First-principles data

[PBE0] monoclinic ZrO2 (P21/c), C on O's site next to Mg on Zr's site (remark: C_O(+6) may not be converged): binding energy (positive if they attract) (C_O(+6) + Mg_Zr(-2) → C_O–Mg_Zr(+4)) = 3.52 eV
[r2SCAN] ZrSiS (P4/nmm): formation energy = -1.36 eV per atom